Q: What does DFT-PBEsol give for Fe5In [P-3m1]?
A: The ΔEf is 0.11 eV atom⁻¹.

Q: What does GAM give for C2 Fe3 Ga1 [P6₃/mmc, no. 194]?
A: The ΔEf is 0.59 eV atom⁻¹.

Q: What does SevenNet-l3i5 (machine-learned potential) give for Mg2Zr2CoPdIn2 [P-4m2] (remark: doubtful: it relaxed to a cell whose proportions differ from the given one's by over 8%)?
A: The ΔEf is -0.23 eV atom⁻¹.

Task: estimate the DFT-HSE06 result for Sr2In6Cd [P-3m1] (remark: doubtful: it includes the strain energy of another functional's geometry).
Answer: ΔEf -0.36 eV atom⁻¹

Task: estimate the DFT (LDA) result for S4 Se2 V2 W1 [P3m1, no. 156] (remark: doubtful: it includes the strain energy of another functional's geometry).
Answer: ΔEf -0.92 eV atom⁻¹

Q: What does DFT-PBEsol give for ordered Mo₁.₅W₁.₅Sn [R3̄, no. 148]?
A: The ΔEf is 0.16 eV atom⁻¹.

Q: What does PET-MAD-S 1.6 (machine-learned potential) give for C2 Hf1 Ta3 [C2/m, no. 12]?
A: The ΔEf is -0.73 eV atom⁻¹.

Q: What does DFT-r2SCAN give for Ga2 Mg1 Pt4 Ti1 [Amm2, no. 38]?
A: The ΔEf is -0.82 eV atom⁻¹.

Q: What does DFT-r2SCAN give for Nb4SO7 [R3]?
A: The ΔEf is -2.40 eV atom⁻¹.

Q: What does r²SCAN+D3(BJ) give for At1 Br2 I1 [Cmc2₁, no. 36]?
A: The ΔEf is -0.40 eV atom⁻¹.

Q: What does DFT-PBEsol give for Fe5 Ni4 Si3 [Imm2, no. 44] (Imm2 order with 50% unlike pairs)?
A: The ΔEf is -0.36 eV atom⁻¹.

Task: estimate the BEEF-vdW result for Ca2NiGe2 [C2/m] (remark: doubtful: it includes the strain energy of another functional's geometry).
Answer: ΔEf -0.57 eV atom⁻¹

Task: estimate the SOGGA result for Y4AgAuZn2 [Pmm2].
Answer: ΔEf -0.47 eV atom⁻¹

Task: estimate the rev-vdW-DF2 result for Hf2NbTe6 [P-31c].
Answer: ΔEf -0.66 eV atom⁻¹

Task: estimate the r²SCAN-L result for Mo3 Ni1 W2 [Pmmm, no. 47] (remark: doubtful: it includes the strain energy of another functional's geometry).
Answer: ΔEf 0.35 eV atom⁻¹

Q: What does DFT-r2SCAN give for In2 Sn1 Zr5 [I4/mmm, no. 139]?
A: The ΔEf is -0.43 eV atom⁻¹.

Task: estimate the DFT-PBEsol result for cubic potassium hexachlororhenate (remark: not the ground state).
Answer: ΔEf -1.31 eV atom⁻¹
In experiments on K2ReCl6 (Fm-3m), the formation enthalpy is -1310.4 kJ/mol (298 K).

Task: estimate the MS-PBEl result for ordered Cd₀.₈Hg₀.₂O [I4/m, no. 87] (remark: doubtful: it includes the strain energy of another functional's geometry).
Answer: ΔEf -0.73 eV atom⁻¹

Q: What does DFT-PBEsol give for CaS2 [Pna21]?
A: The ΔEf is -1.39 eV atom⁻¹.

Q: What does MACE-MPA-0 (machine-learned potential) give for Fe3Pt2Ni [C2/m]?
A: The ΔEf is -0.12 eV atom⁻¹.

Q: What does MS-B86bl give for Nb1 Pt1 [P4/nmm, no. 129]?
A: The ΔEf is -0.58 eV atom⁻¹.

Task: estimate the r²SCAN+D3(BJ) result for Pt1 Se3 Te1 V1 [Cm, no. 8].
Answer: ΔEf -0.56 eV atom⁻¹

Task: estimate the PET-OMat-S (machine-learned potential) result for Co4 Ga3 Hf1 [I4/mmm, no. 139].
Answer: ΔEf -0.37 eV atom⁻¹

Q: What does BEEF-vdW give for Ca1 N1 Pb2 Sb1 [P4/mmm, no. 123]?
A: The ΔEf is -0.11 eV atom⁻¹.